First-principles data

* silicon monoselenide (space group Cmc21, #36): r²SCAN r²SCAN energy gap without spin-orbit interaction 0.63 eV
* SrLaNi2As2 (space group P-3m1): r²SCAN DOS(EF) 0.30 per eV per atom
* CaPtGe2 (space group Cmcm, #63): r²SCAN ε′(633 nm) 0.29, optical dielectric constant (imaginary part, 633 nm) 9.1
* Rb3La2PuSe6 (space group C2/m): r2SCAN+rVV10 energy above the convex hull 1 meV/atom, cohesive energy per atom 4.57 eV atom⁻¹, calculated density 5.25 g/cm³, formation energy E_f calculated with spin–orbit coupling (SOC) -1.991 eV atom⁻¹
* Y2Co3Si (space group R-3m, #166): r²SCAN ρλ along the worst axis 24.5 ×10⁻¹⁶ Ω m², current spin polarization 75 %
* Ce8C4O3 (space group C2/m, #12): r²SCAN mean Bader charge on cerium atoms 1.49 e, mean Bader charge on carbon atoms -1.89 e, mean Bader charge on oxygen atoms -1.42 e
* Cs3NdBi2Te6 (space group C2/m): r2SCAN+rVV10 hole effective mass along the b axis 0.87 mₑ, hole effective mass at 2° from the a axis 0.92 mₑ, valence-band hole effective mass at an angle of 2° to the reciprocal axis c* 4.7 mₑ
* CsRbCdCl4 (space group I4mm, #107): r2SCAN+rVV10 electron DOS effective mass 0.52 mₑ, effective density of states for electrons at T = 300 K 9.5e+18 per cm³, energy difference between the first and second conduction bands 2.00 eV, mh 1.7 mₑ, density of states effective mass of holes 3.9 mₑ, valence band effective density of states Nv at 300 K 1.9e+20 per cm³